Simulation summary

crystal  case  theory  remark  quadrupole coupling C_Q of ¹⁷O [MHz]  field-gradient asymmetry η
amorphous Ga-Zn oxide (Ga:Zn = 5:1)  O atom (bonded to 1 Ga and 2 Zn; 2.90 Å from the defect) at an O vacancy holding two H (charge 0; as two H on metals; the missing O was bonded to 2 Ga and 1 Zn; nearest metals Ga at 1.7 Å, Ga at 1.9 Å, Zn at 2.0 Å, Ga at 3.0 Å and Ga at 3.2 Å)  r2SCAN  such values missed their lab check; a learned potential made the glass  5.21  0.46